Simulation summary

compound; symmetry; case; theory; remark; tensile surface stress averaged over directions [N/m]
BaPtGe(1 0 0) surface; P213; terminated by Ge over Ba; r²SCAN; -; 0.6
Al6C3N2; R-3m; (0001) surface, ending in Al over C; r²SCAN; -; 2.6
zinc-blende InSb; F-43m; (100) surface, ending in half a plane of In over Sb; r2SCAN+rVV10; -; 0.4
CuAuSeS3; P21/m; (001) surface, ending in S over Cu; r²SCAN; -; -0.5
Ba5Bi3(10-11) surface; P63/mcm; terminated by Bi over half a plane of Ba and Ba; r2SCAN+rVV10; -; 0.0
CuZr2S4; Fd-3m; (111) surface, ending in half a plane of Zr over Cu; r²SCAN; -; -0.6
NaP15(1 -1 0) surface; P-1; terminated by half a plane of Na over P; r2SCAN+rVV10; -; -0.1
A15 Mo3Ga(1 1 0) surface; -; terminated by half a plane of Ga over Mo; r²SCAN; -; 3.5
TaW(1 1 0) surface; Fd-3m; terminated by TaW over TaW; r²SCAN; -; 4.4
SrMgAu2Ga; I-4m2; (112) surface, ending in Au over SrMgGa; r²SCAN; -; 0.6
zuktamrurite (iron diphosphide); -; (1 1 0) facet, terminated by P over P and 2 Fe; r²SCAN; -; 2.9
ScAu; Pm-3m; (111) surface, ending in half a plane of Au over Sc; r²SCAN; -; 1.9
YAg2Si2; I4/mmm; (101) surface, ending in half a plane of Y over Ag; r²SCAN; -; 0.2
Hf3Sn2S8(1 0 0) surface; C2/m; terminated by Sn over 4 S; r²SCAN; -; 0.1
SrAg5; P6/mmm; (10-11) surface, ending in half a plane of Ag over Ag and SrAg2; r²SCAN; -; 0.6
Sr5CaTe6; C2/m; (131) surface, ending in Sr5CaTe6 over Sr5CaTe6; r2SCAN+rVV10; -; 0.6
Magnéli phase V6O11(1 0 2) surface; -; terminated by V2O2 over O; r²SCAN; -; 1.8
SrPd2Si2; I4/mmm; (001) surface, ending in half a plane of Sr over Si; r²SCAN; -; 0.5
MnPd2; Pnma; (013) surface, ending in MnPd2 over MnPd2; r²SCAN; -; 1.5
SrMnSb2(1 0 2) surface; P4/nmm; terminated by MnSb over Sr; r2SCAN+rVV10; -; 0.3
orthorhombic molybdenum nickel boride(1 1 2) surface; -; terminated by B over Mo; r²SCAN; -; 3.9
Mn5Ge2; Ibam; (010) surface, ending in half a plane of Mn over Mn and Ge; r²SCAN; -; 0.3
Ba3N(21-30) surface; P63/mcm; terminated by half a plane of N over Ba; r2SCAN+rVV10; -; -0.1
manganese (Mn); I-43m; (1 1 0) facet, terminated by 2 Mn over 2 Mn and Mn; r²SCAN; -; 0.4
LaMg4Co; Pmma; (100) surface, ending in half a plane of LaMgCo over Mg; r²SCAN; -; 1.0
Cu2CdSiSe4(1 1 0) surface; Pmn21; terminated by CdSe over CuSe; r²SCAN; -; -0.3
rock-salt gallium telluride(1 0 0) surface; -; terminated by GaTe over GaTe; r²SCAN; -; 2.3
TaCo2B; P21/c; (010) surface, ending in 2 Co over TaB; r²SCAN; -; 4.2
Ca3Zn8(0 1 0) surface; Immm; terminated by Ca3Zn8 over Ca3Zn8; r²SCAN; -; 0.2
CuAl2-type AgIn2(1 0 0) surface; -; terminated by In over Ag; r²SCAN; -; 0.1
SmMg2H7; P41212; (100) surface, ending in H (out of MgH2) over MgH (out of MgH2), 2 H, H, H, Sm2Mg2H2, H, H, 2 H, MgH2, MgH2 and 2 H; r²SCAN; 4f levels left out; 0.8
LaAuOSe(1 1 1) surface; Cmme; terminated by half a plane of Au over La; r²SCAN; -; -0.3